Task: estimate the r2SCAN meta-GGA result for Hf₂₄Mo₈C₃₂N (P1, No. 1) (nonmagnetic calculation).
Answer: E_form -0.77 eV per atom

Q: What does r2SCAN meta-GGA give for a Hf₃ZnN(010) slab (Cmcm, No. 63)?
A: The surface energy per unit area is 2.21 J/m2.